Calculated properties

In5Pt11 [P2/m] by PBEsol → N(E) within ~0.4 eV of EF 0.436 states/eV per atom